Computed values

Compound, System, Method, "d_min(C–Ir), adsorbate C to surface Ir [Å]", Longest C-C bond length in the adsorbate [Å]
chd adsorbed on Ir(100), "chd: 1,3-cyclohexadiene", rev-vdW-DF2, 2.15, 1.53